Calculated properties

With SevenNet-l3i5 (machine-learned potential), we obtain for CrIr2Ni (I-4m2) a shear modulus (Hill average) of 93.71 GPa, a Young's modulus (Hill average) of 254.8 GPa, a highest zone-centre vibration of the computed cell of 250.3 cm⁻¹ and a Poisson's ratio (Hill average) of 0.359. With mTASK, we obtain for ScAgSn2Se4 (P-1) (P2/m order) a computed band gap of 0.78 eV. With r²SCAN, we obtain for Mg2AgAlS4 (Ama2) a hole mass (harmonic mean over directions) of 0.821 m_e and an energy relative to the I-42m order of 38.07 meV/atom. Calculations on La2Ti2O5Se2 (I4/mmm) with MACE-MPA-0+D3(BJ) (machine-learned potential) yield an elastic constant C44 of 40.12 GPa, a Poisson's ratio (Hill average) of 0.301, a longitudinal speed of sound in a polycrystal of 5.863 km/s, a transverse speed of sound in a polycrystal of 3.126 km/s and an elastic Debye temperature of 407.1 K. Calculations on HfPdNiAl (F-43m) with RPA@r²SCAN yield an energy relative to the P-3m1 structure of 27.21 meV/atom. With evGW0@PBEsol, we obtain for Cs2TaOCl5 (I4mm) a computed smallest direct gap of 6.179 eV. Calculations on 1T-titanium diselenide (under uniaxial strain of +1.5% in the [1-100] direction, other dimensions fixed) with HSE06+D3(BJ) yield a density of states within about 0.2 eV of the Fermi level of 0.063 states/eV per atom. Calculations on MgHgPb2P4 (I-4) with GGA-PBEsol yield a bulk modulus of 56 GPa.